Computed values

r2SCAN on PBEsol geometries predicts that random substitution of nickel by molybdenum in cubic NiAl in Pm-3m (6.1 per 100 lattice sites, or 12% of the Ni sites) has an approximate relative contribution of nickel to the PDOS at EF of 73 %, an approximate relative contribution of aluminum to the PDOS at EF of 7 % and an approximate relative contribution of molybdenum to the PDOS at EF of 20 %.